formula & symmetry & theory & DOS near E_F (about ±0.2 eV) [states/eV per atom] & average band velocity magnitude at E_F [10⁵ m/s] & polycrystalline shear modulus in the Voigt-Reuss-Hill approximation [GPa] & isotropic Young's modulus in the Voigt–Reuss–Hill (VRH) scheme [GPa] & energy per atom referenced to the Imma structure [meV atom⁻¹] & ν (Hill average) \\
\hline
TaW & No. 65 & GGA-PBE & 0.759 & 6.318 & 74.88 & 204.0 & 40.58 & 0.362 \\